Na2UTeO7 (Imma), temperature: 900, bands: hse06, carriers: electrons, doping: 19 by phonons at Γ and the response to a field (r²SCAN) → zero-frequency dielectric constant ε(0) given to AMSET 18.0, polar phonon effective energy ħω_eff 40 meV
CaNiSi2 (Cmcm) by r2SCAN → volume per atom 16.7 Å³ per atom
Ga2MoO6 (P42/mnm) by r²SCAN's bands fitted to HSE06's (with spin-orbit coupling) → band-gap energy of the bands employed, from HSE06 with spin-orbit coupling (SOC) 2.10 eV
Y4Cu2AuSb8 (I-42m) by r²SCAN+rVV10 → magnetization M 0.00 μ_B/atom